{"formula": "NiAs-type MgSe", "case": "(10-10) surface, 10.0 Å thick", "xc": "PBEsol", "E_surf [J/m2]": 0.68}